DFT results

Formula, Symmetry, Case, Functional, Remark, Result
a free-standing (110) film of 8 cation layers cut from monoclinic (P21/c) Hf0.5Zr0.5O2, -, "Hf and Zr in alternate planes, with 1 × (O added as a peroxide) on each face per 38 Å² cell", r2SCAN+rVV10, not checked against measurements, effective coordination number in cation layer 1 (counted from the face with the higher vacuum level) 5.6; effective coordination number in cation layer 2 (counted from the face with the higher vacuum level) 6.9; effective coordination number in cation layer 3 (counted from the face with the higher vacuum level) 6.7; effective coordination number in cation layer 4 (counted from the face with the higher vacuum level) 6.7; effective coordination number in cation layer 5 (counted from the face with the higher vacuum level) 6.7; effective coordination number in cation layer 6 (counted from the face with the higher vacuum level) 6.7
single substitutional Pd impurity in the surface plane of Cu(111), -, -, rev-vdW-DF2, this method missed its lab check on pure metals, "substitution energy (Pd taken from solid Pd, Cu returned to solid Cu) -0.48 eV; segregation energy (from the like site 4.1 Å deep, negative if this site is favored) -0.06 eV"
a-Ta2O5 functionalized with OH at 4.7 groups/nm², -, "C atom (bonded to H and 2 C; one of 5 alike) of intact adsorbed aniline, coverage 0.79 per nm²", HSE06 ΔSCF on r2SCAN+rVV10 geometries, "not checked against measurements; one small patch, and a learned potential made the glass; the surface is metastable, as it has a lower form", "core-level C 1s binding-energy shift (relative to C bonded to H and 2 C in gaseous aniline, a mean over 5 such atoms) -0.41 eV"
oxygen vacancy near the interface between amorphous Al2O3 and ZnO(11-20), -, "5.3 Å into the amorphous Al2O3 from interface 1, at a site bonded to 3 Al, Fermi level at the VBM of ZnO, against O2 molecules", DFT-r2SCAN, one site in one model; includes a wider rearrangement of the stack; not converged with the cell's size; a lower structure may be missing; not checked against measurements, formation energy (charge +2) 1.12 eV
"amorphous mixed oxide of indium, gallium and zinc in the atomic proportions 1:3:2", -, "Ga atom (bonded to 4 O; 2.64 Å from the defect) at interstitial H (charge -1; as a hydroxyl; nearest metals Zn at 2.4 Å, Zn at 2.4 Å, Zn at 2.4 Å, Ga at 2.6 Å and In at 2.7 Å)", HSE06 on r2SCAN geometries, "such values missed their lab check; a learned potential made the glass; metals trap two of the electrons, and in HSE06 such forms are almost never as stable as charge +1; includes a lasting rearrangement of the glass", quadrupole coupling C_Q of ⁷¹Ga 12.4 MHz
amorphous In-Ga-Zn oxide (In:Ga:Zn = 4:1:1), -, "O atom (bonded to 4 In; 3.96 Å from the defect) at an O vacancy with one H 3.7 Å away (charge -1; as H on metal; the missing O was bonded to 4 In; the metals nearest to the vacant site are Ga at 1.7 Å, In at 1.7 Å, In at 1.8 Å, In at 3.2 Å and Zn at 3.6 Å)", HSE06 on r2SCAN geometries, "such values missed their lab check; a learned potential made the glass; it may ionize in a larger cell; metals trap two of the electrons, and in HSE06 such forms are almost never as stable as charge +1", quadrupole coupling C_Q of ¹⁷O 1.88 MHz
β-Ga2O3, C2/m, "interstitial C, charge +1, spin 1/2, about C1 symmetry, nucleus: Ga with 6 O at 1.91 to 2.10 Å, 2.76 Å from the atom with the most spin", DD-PBE0 on HSE06 geometries, this charge is never the stable one, quadrupole coupling eQVzz/h of ⁶⁹Ga 14.7 MHz; net spin on the atom (in its Voronoi cell) 0.007 electrons
reaction Rh(acac)(cod)* → Rh(CH3C(O)CHC(CH2)O)(cod)* + H* on Rh(211) precovered with 5.6 Al per nm², -, "1.78 nm² cell, acac: acetylacetonate, cod: 1,5-cyclooctadiene", optB88-vdW//rev-vdW-DF2, the same calculation in rev-vdW-DF2 missed its lab check on clean surfaces' barriers; the clean surface was searched harder than the layer, "energy of the transition state less that on the clean surface, both relative to the gas 0.20 eV"
reaction (CH3)2NNH2* → N(CH3)2* + NH2* on Ru(0001) precovered with 1.9 (Cp) per nm², -, 1.59 nm² cell, harmonic transition-state theory on RPBE//rev-vdW-DF2, "any barrier to entering the layer is left out; may be too fast, as any rise to the separated fragments isn't counted", "log10 of the reaction probability per collision from the gas (300 °C, if the layer doesn't block it) -10.6"
baddeleyite (zirconia), -, "calcium dopant on a zirconium site complexed with a germanium dopant on a zirconium site, in its lowest form at each charge", DFT-HSE06, not checked against measurements, "relaxation volume (charge -2, Fermi level at the valence band top) 4.0 Å³; relaxation volume (charge -2, Fermi level at the conduction band bottom) 5.1 Å³; slope of the formation energy with tensile biaxial strain in the (001) plane (charge -2, Fermi level at the valence band top) -49 meV/%; slope of the formation energy with tensile strain under uniaxial stress along [100] (charge -2, Fermi level at the valence band top) -97 meV/%"
wurtzite-type AlN with calcium substituted on 25% and tin on 25% of the cation sites, -, "stress-free, one quasi-random Al24Ca12Sn12N48 cell", r2SCAN+rVV10, not checked against measurements, lattice constant a 3.370 Å; lattice constant c 5.315 Å
rhodium silicide, "Pnma, orthorhombic", "isolated 0.46 nm thick (010) slab, 3 atomic layers", PBEsol on rescaled r2SCAN geometries, functionals differ widely on its moments, largest atomic magnetic moment 0.00 μB
reaction ScCp2Cl* → ScCp2* + Cl* on Al/Sc-terminated Al3Sc(111) precovered with 6.9 Cl per nm², -, 2.03 nm² cell, optB88-vdW//rev-vdW-DF2, "the same calculation in rev-vdW-DF2 missed its lab check on clean surfaces' barriers; the barrier may be too high, as the path starts above the reactants' lowest state; any barrier to entering the layer is left out", energy of the transition state relative to the gas-phase reactant -0.43 eV
H-covered InN(0001), -, "reaction NH3(g) + H* → NH2* + H2(g) (exchange with a surface group; the molecule's H atom bonds to the surface group's H atom, and the rest of the molecule stays on the surface) at a surface In atom, H on three top atoms in four, 1.30 nm² cell", r2SCAN+rVV10, not checked against measurements; a higher saddle may lie on the way; the barrier may be largely the molecule's release from another site; the saddle covers only a later part of the step; the saddle may be that of another motion, activation barrier (from the adsorbed state) 1.38 eV; transition-state energy (relative to the separated reactants) -0.25 eV
"hydroxylated α-Al2O3(0001), with 15.3 bridging OH per nm²", -, "band of the bend of OH bonded to two Al (mixed with the bend of OH bonded to two Al and Ti; the 3rd highest in wavenumber of 3 such; 2 modes per cell) at the reacting site after the step O-SiMe3* + TiCl4 → O-TiCl3* + SiMe3Cl (earlier: SiMe3(NMe2) binds at O-H and loses NMe2 as HNMe2), 1.4 nm² cell", DFT-PBEsol, "such values missed their lab check in r2SCAN+rVV10; the product may have lower forms; less sure, as it couples to atoms that were held", harmonic wavenumber (intensity-weighted mean) 787 cm-1
ordered Ga0.875Al0.125As, "F-43m, cubic", "zinc dopant on a gallium site, an ordered alloy, on the 24g site with 4 As neighbours at a mean 2.46 Å", DFT-HSE06, not checked against measurements, highest stable charge 0.00 e; lowest stable charge -1 e